TiNb5Mn9Sn4Ge (I-4) by r2SCAN => average volume per atom 16.3 Å³/atom
FeTa2Te6 (C2/m) by r2SCAN+rVV10 => ΔE_f -0.26 eV/atom
Sn7NbS12 (Pm) by r2SCAN => ΔE_f -0.57 eV/atom
Ga2AlAs3 (Imm2), light: lamp, lifetime: 1, gap: HSE06, bands: semilocal by a photovoltaic cell's simulation (drift-diffusion, with HSE06's gap and AMSET on r2SCAN's bands) => PCE under the lamp 31.1 %, open-circuit photovoltage under lamp light 0.86 V, short-circuit current per unit incident power under lamp illumination 458 mA/W, fill factor under lamp illumination 79 %
B2 TiZn (Pm-3m) by r2SCAN => average volume per atom 15.2 Å³/atom
CuAl2PN4 (I-42m), temperature: 300 by Boltzmann equation in PET-MAD, on a structure that the potential relaxed and DFT didn't => direction-averaged lattice thermal conductivity at 300 K from the phonon BTE with a machine-learning interatomic potential 30.73 W m⁻¹ K⁻¹, lattice thermal conductivity along the most conductive direction at 300 K from the Boltzmann transport equation with a machine-learned potential 37.91 W m⁻¹ K⁻¹, lattice contribution to the thermal conductivity at 300 K, minimized over direction (Boltzmann equation, ML interatomic potential) 27.14 W m⁻¹ K⁻¹, lattice thermal conductivity anisotropy ratio κ_max/κ_min at 300 K (BTE, machine-learned potential) 1.40, average lattice thermal conductivity without isotope scattering at 300 K from the Boltzmann transport equation with a machine-learned interatomic potential 31.09 W m⁻¹ K⁻¹, average fractional linewidth Γ/ω at T = 300 K from the phonon BTE with an ML potential 0.69 %
ScIrS3 (R-3m) by r2SCAN+rVV10 => ΔE_f -1.23 eV/atom
V2S3 (C2/c) by r2SCAN => ΔE_f -1.22 eV/atom
RuSiO6 (P-1) by r2SCAN+U+rVV10 => ΔE_f -1.49 eV/atom
SrCu2PdO4 (Ama2) by r2SCAN+U => rigidity modulus 78 GPa, Young's modulus 201 GPa
Mg5Si (P-3m1) by r2SCAN => average volume per atom 22.5 Å³/atom
CuFeInO4 (Cm) by r2SCAN+U => maximum atomic magnetic moment μ_max 3.82 Bohr magnetons, μ_0M_s 0.00 T, energy of the lowest non-ferromagnetic order relative to the ferromagnetic state -70 meV per magnetic atom